Calculated properties

r2SCAN meta-GGA run on LaIn2BiTe4 (lanthanum indium bismuth telluride) [P2/m] finished: lattice constant a = 7.974 Å, b-axis lattice constant = 4.585 Å, c-axis lattice parameter = 8.296 Å
HSE06 hybrid DFT run on Sr2ZrAlO6 [Fm-3m], neutral Zr-on-Sr antisite, 30-atom cell finished: near-Fermi-level density of states (DOS, window half-width ≈ 0.4 eV) = 0.273 states/eV per atom
HSE06 hybrid DFT run on intermetallic Sr6Pt2Au [P-31m], (10-11) surface, 9.5 Å film finished: computed band gap = 0.0 eV
rMS-RPBEl run on orthorhombic CuGeO3, atomically thin sheet, 1 layer (remark: not the ground state) finished: ionization potential (IP) = 6.3 eV
vdW-DF2 run on Mg3Sn2ZnO6 (magnesium tin zinc oxide) [Pm], neutral V_{O} defect (next to 1 Mg and 3 Sn), 24-atom cell, from the pure elements (remark: doubtful: it includes the strain energy of another functional's geometry) finished: E_f = 4.3 eV
rVV10 run on Hf3Te2 [I4/mmm], Co substituting for Hf (10-fold site), 1 in 15 finished: near-Fermi-level density of states (DOS, window half-width ≈ 0.4 eV) = 0.554 states/eV per atom, spin polarisation near the Fermi level = -0.35 %, total spin moment ms of the cell = 2.187 Bohr magnetons, highest spin magnetic moment among all atomic sites = 1.706 Bohr magnetons
LDA+U run on DyCuSb2 (dysprosium copper antimonide) [P4/nmm] finished: computed band gap = 0.0 eV
DFT-LDA run on ZnPbF6 [R-3], Au substituting for Zn, 1 in 4 (remark: doubtful: the result may have an error that comes from the set-up or the analysis) finished: computed width of the largest electronic gap close to EF = 1.185 eV
HISS run on intermetallic Fe5Ir [Cmmm], (100) surface, 6.1 Å film finished: total magnetic moment per atom = 2.7 μB/atom
TASK run on BSe [R3m], atomically thin sheet, 2 layers (remark: doubtful) finished: conduction-band effective mass = 0.29 mₑ
DFT-LDA run on Y5SbBi4 [Immm], (100) surface, 8.8 Å film (remark: doubtful: it includes the strain energy of another functional's geometry) finished: surface energy σ = 1.1 J/m²
DFT (PBEsol) run on KAuCl2 [P63/mmc], (11-20) surface, 5.0 Å film finished: electron affinity (EA) = 2.7 eV